Computed values

r2SCAN gives La2PdSiO6 [C2/c, #15] a ΔH_f of -2.85 eV per atom.